First-principles data

With PBEsol, we obtain for neutral interstitial xenon in orthorhombic GaEu3O6 (Cmc21) (40-atom cell, from the pure elements) a formation energy of 7.6 eV.
With r2SCAN+D3(BJ), we obtain for a neutral magnesium-site vacancy in cubic MgS (F-43m) (54-atom cell, Mg-rich) (remark: doubtful: it includes the strain energy of another functional's geometry) a formation energy of 6.8 eV.
Calculations on a neutral osmium-site vacancy (6-fold site) in hexagonal Laves phase Os2Yb (36-atom cell, Yb-rich) with MACE-MPA-0 (machine-learned potential) yield a formation energy of 1.7 eV.
With LDA, we obtain for a neutral tungsten antisite on the molybdenum site in hexagonal MoW3S8 (P-6m2) (48-atom cell, from the pure elements) (remark: doubtful: it includes the strain energy of another functional's geometry) a formation energy of 0.2 eV.
Calculations on a neutral zirconium antisite on the sodium site in trigonal ZrNa2F6 (P-31m) (27-atom cell, from the pure elements) with GAM (remark: doubtful: it includes the strain energy of another functional's geometry) yield a formation energy of 4.8 eV.
With r2SCAN+rVV10, we obtain for a neutral platinum antisite on the palladium site (site 1 of 2) in tetragonal Pd6PtCr (P4/mmm) (32-atom cell, from the pure elements) (remark: doubtful: it includes the strain energy of another functional's geometry) a formation energy of -0.2 eV.
With r2SCAN, we obtain for a neutral oxygen-site vacancy (next to 1 Nb and 1 Sc) in trigonal Nb2ScBa3O9 (P-3m1) (30-atom cell, from the pure elements) a formation energy of 6.8 eV.
With PBEsol, we obtain for a neutral Zr vacancy (site 1 of 4) in Zr8Ga4CN3 (P-3m1) (48-atom cell, from the pure elements) a formation energy of 5.6 eV.
With PBEsol, we obtain for a neutral sulfur-site vacancy (6-fold site) in monoclinic Sn2BaCs2S4 (C2/m) (27-atom cell, from the pure elements) a formation energy of 2.2 eV.
With r2SCAN, we obtain for a neutral zirconium antisite on the copper site in tetragonal CuRhZrSi2 (I-4m2) (25-atom cell, from the pure elements) a formation energy of 0.5 eV.
With r2SCAN+D3(BJ), we obtain for a neutral copper-site vacancy (site 5 of 6) in monoclinic ZnCu8Mg3 (Cm) (36-atom cell, from the pure elements) (remark: doubtful: it includes the strain energy of another functional's geometry) a formation energy of 1.3 eV.
Calculations on a neutral Cu vacancy (next to 8 Al and 3 Cu) in Ni2Cu4Al9 (P-3m1) (45-atom cell, from the pure elements) with PBEsol yield a formation energy of 0.7 eV.
Calculations on a neutral Zr vacancy in ZrI4 (C2/c) (40-atom cell, Zr-rich) with r2SCAN+rVV10 (remark: doubtful: it includes the strain energy of another functional's geometry) yield a formation energy of 6.4 eV.
With MACE-MPA-0 (machine-learned potential), we obtain for a neutral Al-on-As antisite (site 7 of 7) in In3Al5PAs7 (Cm) (48-atom cell, from the pure elements) a formation energy of 2.4 eV.
With HSE06, we obtain for neutral interstitial oxygen in orthorhombic In2Sc2Y3N7 (Imm2) (28-atom cell, from the pure elements) (remark: doubtful: it includes the strain energy of another functional's geometry) a formation energy of 0.0 eV.
Calculations on a neutral iron antisite on the platinum site in tetragonal NiPt2Fe9 (P4/mmm) (48-atom cell, from the pure elements) with PET-OMat-S (machine-learned potential) yield a formation energy of 1.0 eV.
Calculations on neutral interstitial hydrogen in orthorhombic Na2CsP (Pmmn) (32-atom cell, from the pure elements) with WC (remark: doubtful: it includes the strain energy of another functional's geometry) yield a formation energy of 0.3 eV.
With r2SCAN+rVV10, we obtain for a neutral Mo-on-Al antisite (next to 4 Al, 2 Mo, 2 Nb and 4 Ni) in NbMoNi2Al4 (P-4m2) (32-atom cell, from the pure elements) a formation energy of 0.8 eV.
Calculations on a neutral palladium-site vacancy in hexagonal InPd3 (P63/mmc) (24-atom cell, Pd-rich) with MS-B86bl (remark: doubtful: it includes the strain energy of another functional's geometry) yield a formation energy of 1.1 eV.
With PBEsol, we obtain for neutral interstitial xenon in orthorhombic SnPtS (Pca21) (24-atom cell, from the pure elements) a formation energy of 9.5 eV.
Calculations on neutral interstitial hydrogen in tetragonal AlGa2InSb4 (I-42m) (32-atom cell, from the pure elements) with HSE06 (remark: doubtful: it includes the strain energy of another functional's geometry) yield a formation energy of 1.7 eV.
With r2SCAN, we obtain for a neutral vanadium antisite on the tantalum site (site 3 of 5) in trigonal VTa5C3 (P3m1) (36-atom cell, from the pure elements) a formation energy of 0.4 eV.
With optB88-vdW, we obtain for a neutral titanium-site vacancy (site 1 of 2) in hexagonal Ti4PbZnN2 (P-6m2) (32-atom cell, from the pure elements) (remark: doubtful: it includes the strain energy of another functional's geometry) a formation energy of 3.1 eV.
Calculations on a neutral ruthenium-site vacancy in trigonal RuCrMo2N4 (P3m1) (32-atom cell, from the pure elements) with r2SCAN yield a formation energy of -2.5 eV.
With PET-OMat-S (machine-learned potential), we obtain for a neutral Si-on-Cu antisite (next to 8 Cu and 2 Si) in CaCu11Si (P-1) (26-atom cell, from the pure elements) a formation energy of 0.1 eV.
Calculations on a neutral In vacancy (site 4 of 4) in In4GaAl3N8 (Pm) (32-atom cell, from the pure elements) with PBEsol yield a formation energy of 6.3 eV.
Calculations on a neutral silver antisite on the calcium site in tetragonal Al6AgCa (P4/mmm) (32-atom cell, from the pure elements) with PBEsol yield a formation energy of 2.6 eV.
With MACE-MPA-0 (machine-learned potential), we obtain for neutral interstitial antimony in monoclinic CrZr10Sb4As (C2) (32-atom cell, from the pure elements) a formation energy of 2.6 eV.
With PET-OMat-S (machine-learned potential), we obtain for a neutral nitrogen-site vacancy in orthorhombic KH2N (P21212) (32-atom cell, from the pure elements) (remark: doubtful: it relaxed to a cell whose proportions differ from the given one's by over 8%) a formation energy of 1.8 eV.
With PBEsol, we obtain for a neutral Si vacancy (next to 2 Si) in La3PtSi3 (P-1) (28-atom cell, from the pure elements) a formation energy of 2.4 eV.
With HSE06, we obtain for a neutral chlorine-site vacancy (next to 2 Cl) in monoclinic AgRb2Cl7 (C2/m) (40-atom cell, from the pure elements) (remark: doubtful: it includes the strain energy of another functional's geometry) a formation energy of 1.3 eV.
With SG4, we obtain for neutral interstitial lithium in orthorhombic Ga4NAs3 (Amm2) (32-atom cell, from the pure elements) (remark: doubtful: it includes the strain energy of another functional's geometry) a formation energy of -1.2 eV.